## Ga_Al centre near the interface of Al2O3-capped Al0.25Ga0.75N(0001), amorphous Al2O3 on Al0.25Ga0.75N(0001) (Ga face), interface no. 1, 1.7 Å from the interface into the Al2O3, site with 5 O nearest neighbours
DFT-HSE06 results
remark: one site in one model; one charge is only metastable; this method missed its lab check
vertical level above valence band of Al0.25Ga0.75N (charge -1 to 0): 2.91 eV
relaxation energy after the vertical transition (charge -1 to 0): 1.80 eV
mass-weighted displacement ΔQ between the charge states (0/-1): 3.1 amu^½ Å

## Ga vacancy near the interface of SiO2 on polar Al0.25Ga0.75N, d = 5.8 Å from interface 1 on the Al0.25Ga0.75N side, metal-polar Al0.25Ga0.75N (0001) contacting SiO2, 4×N coordination
DFT-HSE06 results
remark: one site in one model; not converged with the cell's size; an unsure charge correction; this method missed its lab check
vertical level above valence band of Al0.25Ga0.75N (charge -2 to -3): 2.91 eV
relaxation energy after the vertical transition (charge -2 to -3): 0.76 eV
vertical level above valence band of Al0.25Ga0.75N (charge -3 to -2): 1.55 eV
relaxation energy after the vertical transition (charge -3 to -2): 0.59 eV
mass-weighted displacement ΔQ between the charge states (-2/-3): 2.3 amu^½ Å

## an Al vacancy near the interface of Si3N4 on the polar faces of Al0.25Ga0.75N, 5.8 Å into the Al0.25Ga0.75N from interface 1, the metal face, (0001), of Al0.25Ga0.75N against Si3N4, at a site bonded to 4 N
DFT-HSE06 results
remark: one site in one model; this method missed its lab check
vertical level above valence band of Al0.25Ga0.75N (charge 0 to -1): 2.13 eV
relaxation energy after the vertical transition (charge 0 to -1): 0.63 eV
vertical level above valence band of Al0.25Ga0.75N (charge -1 to 0): 0.99 eV
relaxation energy after the vertical transition (charge -1 to 0): 0.51 eV
mass-weighted displacement ΔQ between the charge states (0/-1): 1.9 amu^½ Å